Calculated properties

| Formula | Symmetry | Case | Method | Remark | Surface energy [J m⁻²] |
|---|---|---|---|---|---|
| SnSr<sub>3</sub>N<sub>3</sub> | R-3, #148 | (01-12) surface | r2SCAN meta-GGA | - | 0.73 |
| CrNb<sub>4</sub>Si<sub>3</sub> | I4/mcm, #140 | (310) surface | r2SCAN meta-GGA | - | 2.59 |
| Ag<sub>2</sub>SrLi<sub>2</sub> | P4/mmm, #123 | (102) surface | r2SCAN meta-GGA | - | 0.60 |
| CuGe<sub>2</sub>As<sub>3</sub> | Cc, #9 | (001) surface | DFT (PBEsol) | - | 0.70 |
| BaLaGaO4 | Cmc21 | (010) surface | r2SCAN meta-GGA | - | 0.61 |
| C54-TiSi<sub>2</sub> | - | (001) surface | DFT (PBEsol) | - | 2.13 |
| SnZnF<sub>4</sub> | P-1, #2 | (-113) surface | r2SCAN meta-GGA | - | 0.27 |
| Tb2Ni2Zn | Immm | (112) surface, no spin | r2SCAN meta-GGA | - | 1.28 |
| HgCu<sub>2</sub>SiTe<sub>4</sub> | I-42m, #121 | (103) surface | r2SCAN+rVV10 | - | 0.52 |
| Bi<sub>2</sub>TcSc<sub>6</sub> | P-62m, #189 | (10-10) surface | r2SCAN meta-GGA | - | 0.95 |
| CuHf<sub>2</sub>Ge<sub>2</sub> | P4/mbm, #127 | (201) surface | r2SCAN meta-GGA | - | 1.43 |
| In<sub>2</sub>Zn<sub>5</sub>Te<sub>8</sub> | C2, #5 | (051) surface | r2SCAN+rVV10 | - | 0.49 |
| Al<sub>6</sub>Ca<sub>4</sub>O<sub>13</sub> | I-43m, #217 | (211) surface | r2SCAN+U | may be polar | 1.79 |
| scheelite-type MoCaO<sub>4</sub> | - | (101) surface | r2SCAN+rVV10 | - | 0.85 |
| BeP<sub>2</sub> | C2/c, #15 | (111) surface | r2SCAN+rVV10 | - | 1.10 |
| Ag2HgSiSeS3 | Cm | (001) surface | r2SCAN meta-GGA | - | 0.30 |
| Heusler Co2MnGa | Fm-3m | (100) surface | r2SCAN meta-GGA | - | 2.04 |
| GdVO4 | I41/amd | (100) surface | r2SCAN+U | - | 0.62 |
| V<sub>2</sub>ZnO<sub>4</sub> | Fd-3m, #227 | (211) surface | r2SCAN meta-GGA | - | 1.60 |
| LaSbS<sub>3</sub> | P2<sub>1</sub>/c, #14 | (100) surface | r2SCAN+rVV10 | - | 0.19 |
| NiMg<sub>4</sub>La | Pmma, #51 | (101) surface, ISPIN = 1 | r2SCAN meta-GGA | - | 0.91 |
| Sn<sub>2</sub>Hg<sub>2</sub>Ba | C2/m, #12 | (40-1) surface | r2SCAN meta-GGA | - | 0.49 |
| FeMnSi<sub>2</sub> | P2<sub>1</sub>, #4 | (11-1) surface | r2SCAN meta-GGA | - | 2.02 |
| In<sub>2</sub>Y<sub>6</sub>N | Fm-3m, #225 | (311) surface | r2SCAN meta-GGA | - | 1.16 |
| InZnAgSe<sub>3</sub> | C222<sub>1</sub>, #20 | (201) surface | r2SCAN+rVV10 | perhaps lowered by a distortion | 0.52 |
| defect chalcopyrite CdIn2Te4 | I-4 | (100) surface | r2SCAN+rVV10 | - | 0.50 |
| InScS<sub>3</sub> | R3m, #160 | (10-14) surface | r2SCAN+rVV10 | - | 0.77 |
| Ga5As3Se3 | Pmm2 | (121) surface | r2SCAN+rVV10 | - | 0.79 |
| Al<sub>2</sub>Ca<sub>3</sub>P<sub>4</sub> | C2/c, #15 | (20-1) surface | r2SCAN+rVV10 | - | 0.93 |
| MnMo<sub>5</sub> | P4/mmm, #123 | (112) surface | r2SCAN meta-GGA | - | 3.04 |
| sudburyite (PdSb) | P63/mmc | (10-11) surface | DFT (PBEsol) | - | 0.87 |
| Ba2Ru3O10 | C2/m | (110) surface | r2SCAN meta-GGA | - | 0.80 |